Simulation summary

Calculations on V3As2Se3 [#194] with r²SCAN+rVV10 yield a ρ_calc of 5.90 g/cm^3, an E_compound − E_competing phases of 253 meV atom⁻¹, a cohesive energy (E_coh) of 4.20 eV atom⁻¹ and a DOS(EF) of 0.51 per eV per atom.
Calculations on V2BaO2F8 [#168] (no spin) with HSE yield a theoretical band-gap energy of 5.67 eV.
With r²SCAN+U, we obtain for the (101) surface of MnSbO(BO3) [Pnma] a surface energy σ of 0.47 J/m².
With r²SCAN+rVV10, we obtain for SnGd2O4 [#14] a ρ_calc of 7.48 g/cm^3, an E_compound − E_competing phases of 131 meV atom⁻¹ and a cohesive energy (E_coh) of 6.37 eV atom⁻¹.
With r²SCAN+rVV10, we obtain for Zn2GaO6N [#2] an atomic volume of 11.8 Å3/atom.
With r²SCANh, we obtain for Sr3ScTiO6 [R-3c] a theoretical smallest valence-to-conduction band separation at the same k-point of 1.69 eV and a ρ_calc of 4.97 g/cm^3.
Calculations on Ni2AlZr2N5 [R3m] with r²SCAN (remark: the magnetic order is undecided) yield a maximum local moment m_max of 1.48 μ_B, a saturation magnetic polarisation Js of 0.40 T, a magnitude of the spin polarisation of the Fermi-level density of states of 100 % and a FM stabilisation energy against the most favourable competing order of 1 meV per magnetic atom.
Calculations on Ni2Pb2O7 [#227] with r²SCAN yield a maximum local moment m_max of 0.91 μ_B, a saturation magnetic polarisation Js of 0.19 T, a magnitude of the spin polarisation of the Fermi-level density of states of 85 % and a FM stabilisation energy against the most favourable competing order of 23 meV per magnetic atom.